{"formula": "Nb4O5", "sg": "P42/nmc", "xc": "r2SCAN+rVV10", "magnetic moment per atom [μB per atom]": 0.00}
{"formula": "PbSbTeSeI", "sg": "R-3m", "xc": "r2SCAN+rVV10", "magnetic moment per atom [μB per atom]": 0.00}
{"formula": "LiPa3O8", "sg": "P-6", "xc": "r2SCAN", "magnetic moment per atom [μB per atom]": 0.00}
{"formula": "Y5Ni2Sn", "sg": "I4/mcm", "xc": "r2SCAN", "magnetic moment per atom [μB per atom]": 0.04}
{"formula": "LiZn2Al2AsS4", "sg": "C2", "xc": "r2SCAN", "magnetic moment per atom [μB per atom]": 0.00}
{"formula": "Co6NbTe3", "sg": "P63/m", "xc": "r2SCAN", "magnetic moment per atom [μB per atom]": 0.30}
{"formula": "Zn2Al2S5", "sg": "P21", "xc": "r2SCAN", "magnetic moment per atom [μB per atom]": 0.00}
{"formula": "CaTh4N4", "sg": "I4/m", "xc": "r2SCAN", "magnetic moment per atom [μB per atom]": 0.00}
{"formula": "Cu2V2Mo7S18", "sg": "C2/m", "xc": "r2SCAN", "magnetic moment per atom [μB per atom]": 0.00}
{"formula": "ZrNiGe", "sg": "Pnma", "xc": "r2SCAN", "magnetic moment per atom [μB per atom]": 0.00}
{"formula": "WIr2", "sg": "P21/m", "xc": "r2SCAN", "magnetic moment per atom [μB per atom]": 0.00}
{"formula": "CsScO2", "sg": "P21/m", "xc": "r2SCAN+rVV10", "magnetic moment per atom [μB per atom]": 0.00}
{"formula": "Sc5Te4Se4", "sg": "P-1", "xc": "r2SCAN+rVV10", "magnetic moment per atom [μB per atom]": 0.00}
{"formula": "AgIn8Ga7Al16O48", "sg": "P1", "xc": "HSE06", "magnetic moment per atom [μB per atom]": 0.00}
{"formula": "Ag2CuO4", "sg": "I41/a", "xc": "r2SCAN+U+rVV10", "magnetic moment per atom [μB per atom]": 0.00}
{"formula": "V5W16MoSnSb", "sg": "I4mm", "xc": "r2SCAN", "magnetic moment per atom [μB per atom]": 0.00}